Within r²SCAN, trigonal Sc₃HfZn₈ (space group P3m1) is found to have a calculated electronic band gap E_g with SOC included of 0.00 eV. Within r²SCAN, cubic MgCuAg₂ (space group Fm-3m) is found to have a Fermi-level density of states of 0.29 per eV per atom. monoclinic NpZrS₄ (space group C2/m) was studied in r2SCAN+rVV10 shifted to the HSE06 gap, where its refractive index n (λ → ∞) equals 2.60, its electronic part of the relative permittivity (ε_el) equals 6.75, its index of refraction at 589 nm equals 2.84, its Δn(λ → ∞) equals 0.385, its birefringence (λ = 589 nm) equals 0.493 and its direct absorption edge (α = 1 μm⁻¹) equals 2.48 eV. hexagonal La₃AuSnS₇ (space group P6₃) was studied in r²SCAN, where its principal EFG component V_zz at the La site equals 7.53 ×10²¹ V/m², its La-site field-gradient asymmetry parameter equals 0.96, its La quadrupolar coupling magnitude equals 37.5 MHz, its La NQR frequency ν_NQR (highest line) equals 7.24 MHz, its principal EFG component V_zz at the Sn site equals -4.51 ×10²¹ V/m² and its Sn-site field-gradient asymmetry parameter equals 0.00. Within HSE, monoclinic RbTlWS₄ (space group P2₁/m) is found to have a calculated min. direct gap of 2.97 eV, a calculated electronic band gap E_g with SOC included of 2.75 eV and a calculated minimum direct band gap with spin-orbit coupling of 2.93 eV. tetragonal MoMnNi₆ (space group P4/mmm) was studied in r²SCAN, where its Mo 4d orbital occupancy per atom equals 5.4, its centre of gravity of the occupied Mo 4d states with respect to the Fermi energy equals -3.85 eV, its Mn 3d orbital occupancy per atom equals 5.6, its centre of gravity of the occupied Mn 3d states with respect to the Fermi energy equals -2.98 eV, its Ni 3d orbital occupancy per atom equals 8.8 and its centre of gravity of the occupied Ni 3d states with respect to the Fermi energy equals -2.36 eV. Within r²SCAN, orthorhombic LaAuSn₂ (space group Immm) is found to have a bare Drude plasma energy of 2.66 eV, a lowest principal unscreened plasma frequency of 2.37 eV, a lowest-energy plasmon of 12.59 eV, a solar absorptivity of the opaque material of 42 %, a luminous transmittance of a 10 nm thick film of 22 % and a spectral width of the hyperbolic regime of 0.00 eV. Cs2EuTa6Cl18 (space group R-3) was studied in r2SCAN+rVV10, where its magnetization M equals 0.26 Bohr magnetons per atom. Within r²SCAN, orthorhombic Ca₂Au₃In (space group Imm2) is found to have a shortest Au–In distance of 2.68 Å, a d_NN(Au–Au) of 2.69 Å and a shortest Ca–Au distance of 3.02 Å. Within r²SCAN, hexagonal Ti₆MnBi₂ (space group P-62m) is found to have a mean local plus induced spin moment per Mn atom of 2.28 Bohr magnetons. MgGa2F6 (space group C2/c) was studied in r²SCAN, where its bulk elastic modulus equals 31 GPa. Within r²SCAN, monoclinic Pd₂Au₂Zn₃ (space group C2/m) is found to have a cell volume per atom of 15.9 Å3/atom.